1. 3C-SiC [F-43m], S on C's site, charge +1, 1 unpaired electron, no free-carrier scattering, 1e20 defects/cm³: r2SCAN + T-matrix and Boltzmann transport (remark: this method missed its lab check on dopants that give free carriers; the defect's scattering is probably a little low; leaves out scattering by the defect's spin or reorientation; may not be converged in the phonon mesh; sensitive to a small gap between the defect's levels) reduction of the lattice thermal conductivity at 300 K 40 %, added thermal resistivity at 300 K 1.3 m K/kW